Task: estimate the r²SCAN result for an O atom (bonded to 2 Ga and 1 Zn; 2.80 Å from the defect) (the lower in coupling of 2 such) at interstitial H (charge -1; as H on metal; nearest metals Zn at 1.6 Å, Ga at 1.8 Å, Ga at 2.7 Å, Ga at 2.8 Å and Ga at 2.8 Å) in amorphous Ga-Zn-O with Ga:Zn = 5:1 (remark: such values missed their lab check; a learned potential made the glass; usually not the lowest form at this charge).
Answer: C_Q(¹⁷O) 4.66 MHz and asymmetry parameter η of the electric field gradient tensor 0.52

Q: What does r²SCAN give for an O vacancy with added 2 H near the interface of HfO2/SiO2 on Si0.75Ge0.25(001) strained to Si (1.3 Å into the amorphous SiO2 from interface 1, the upper (001) face of Si0.75Ge0.25 against SiO2) (remark: one site in one model; one charge is only metastable; the passivant doesn't stay bonded at the defect; its depth differs with its charge; the same calculation in HSE06 missed its lab check)?
A: The defect transition level (+2/+1) above E_V of Si0.75Ge0.25 is 0.75 eV and the defect transition level (+1/0) above E_V of Si0.75Ge0.25 is -3.46 eV.